crystal	case	method	remark	ω_harm [cm^-1]
α-cristobalite SiO2(101) with 4.9 single silanols per nm²	band of the bend of OH bonded to Ru and Si (one mode per cell) at the reacting site after the step O-Ru(C5H5)* + HCOOH → O-Ru(O2CH)* + CpH (earlier: RuCp2 binds at O-H and loses Cp as CpH), 1.6 nm² cell	rev-vdW-DF2	such values missed their lab check in r2SCAN+rVV10; the product may have lower forms	1009